First-principles data

B7N4P3 [Cm, No. 8], free-standing 2D crystal, 1 layer thick
functional: HISS
electron affinity (EA): 2.56 eV

ordered W0.4Mo0.6Se2, P-on-Se substitution (site 2 of 5) in a sheet, 1 out of 20
functional: DFT-LDA
electron affinity (EA): 5.50 eV